| Formula | Symmetry | System | Method | Remark | Result |
|---|---|---|---|---|---|
| rhombohedral Mg₄Zn₃Se₅Te₂ | R3m | - | SevenNet-l3i5 (machine-learned potential) | without LO-TO splitting | highest optical phonon frequency at Γ 267 cm⁻¹ |
| TeAsBr | P21/m | - | r2SCAN+D3(BJ) | - | formation energy from the elements -0.3 eV atom⁻¹ |
| orthorhombic Ti₂Pd₃NiGe₃ | Amm2 | biaxially strained by +3% in the (001) plane, cell otherwise fixed | optB88-vdW | - | average DOS within approximately ±0.2 eV of the Fermi level 1.010 states/eV per atom |
| cubic Al | Pm3̄n | - | TPSS | - | average DOS within approximately ±0.2 eV of the Fermi level 0.397 states/eV per atom |